Formula	Space group	Theory	Volume [Å³/atom]
Cu2GaAlTe4	I-4	HSEsol	26.8
AlZn2Cd2LiS6	#1	r2SCAN+rVV10	21.3